Calculated properties

With r2SCAN meta-GGA, we obtain for interstitial F atom in the vicinity of the a-Al2O3/a-InGaZnO4 interface (z = 0.2 Å into a-Al2O3 (z = 0 at interface 1), nearest bonded atoms 2 Al at q = +1 and 3 Al at q = -1) (remark: one site in one model; one charge is only metastable; the glass itself may hold the carrier; includes a wider rearrangement of the stack; involves a charge at which the stack's own anions bond to each other; the defect moves or rebonds away from this site; the same calculation in HSE06 missed its lab check) a transition level above valence band of amorphous InGaZnO4 (+1/0) of 0.22 eV and a transition level above valence band of amorphous InGaZnO4 (+1/-1) of 0.15 eV. With HSE06 hybrid DFT, we obtain for substitutional nitrogen (N_O) with additional hydrogen near the a-SiO2/a-InGaZnO4 heterointerface (3.0 Å deep in a-InGaZnO4, measured from interface 1) (remark: one site in one model; a metastable level; the glass itself may hold the carrier; the passivant doesn't stay bonded at the defect; includes a wider rearrangement of the stack; this method missed its lab check) a transition level above valence band of amorphous InGaZnO4 (+2/+1) of 2.05 eV.